Computed values

## alpha-AlF3 (01-12) slab with one surplus AlF3 formula unit on the surface, reaction Al(CH3COO)2* + F* → AlF(CH3COO)2(g) at the added Al atom (originally bonded to 5 F), 1.92 nm² cell
HSE06-D3(BJ)//r²SCAN+rVV10 results
remark: not checked against measurements
E_des(etch product): 4.13 eV